r²SCAN on HSE06 geometries gives the complex formed by the oxygen self-interstitial and a substitutional tin impurity at the hafnium site in m-HfO$_2$ (charge +1, spin 1/2, about C1 symmetry, nucleus: O with 3 Hf at 2.03 to 2.11 Å, 4.65 Å from the atom with the most spin) (remark: in a test radical the isotropic part was over 25% off the all-electron value) a ¹⁷O isotropic hyperfine coupling constant of -4.78 MHz and an anisotropic ¹⁷O hyperfine coupling constant b (A∥ = a + 2b) of -3.59 MHz.

DFT-HSE06 predicts that a substitutional osmium impurity at the aluminum site in corundum (Al$_2$O$_3$) (charge +1, spin 1, about C1 symmetry, nucleus: O with 3 Al at 1.85 to 2.00 Å and 1 Os at 1.99 Å, 1.99 Å from the atom with the most spin) (remark: not fully relaxed) has a ¹⁷O isotropic hyperfine coupling constant of -2.25 MHz, an anisotropic ¹⁷O hyperfine coupling constant b (A∥ = a + 2b) of -4.79 MHz, an integrated spin magnetization in the atom's Voronoi volume of 0.059 electrons, a s-orbital spin population in the atom's PAW sphere of 0.001 electrons and an atomic p spin population ρ$_p$ (PAW sphere) of 0.031 electrons.